Computed values

We ran PBEsol on ordered AuCd0.5Zn0.5 [P4/mmm] and found that its volume per atom is 16.8 Å3/atom.
When CaNSnY2 [P4/mmm] is calculated with HSE06, the theoretical band gap is 0.00 eV.
When Co4GeSi3Y4 [I4mm] is calculated with r²SCAN, the volume per atom is 17.6 Å3/atom.
When CaCoGe2Mn [I-4m2] is calculated with PBEsol, the C13 is 75.87 GPa, the C33 is 161.8 GPa, the C44 is 62.53 GPa, the maximum local spin moment is 2.394 μ_B, the Hill-averaged Poisson ratio is 0.264 and the aggregate compressional wave velocity VP is 5.327 km/s.
When HfN2Y [R-3m] is calculated with r2SCAN+D3(BJ)-ATM, the E_form is -2.05 eV/atom.
When CoRuScZr [P4mm] is calculated with PBEsol, the E_form is -0.50 eV/atom.
When HfRuSn [F-43m] is calculated with LDA, the E_form is -0.31 eV/atom.
We ran PBE0+SOC on F6PbZn [R-3] (under uniaxial strain of +2% in the [1-100] direction) and found that its lowest zone-center optical phonon frequency (negative if imaginary) is 81.38 1/cm.